With HSE, we obtain for a silicon atom occupying a gallium lattice site (SiGa) in Sc3Rh4Ga in R-3m, #166 (1 out of 4) a substitution energy E_sub of 0.22 eV.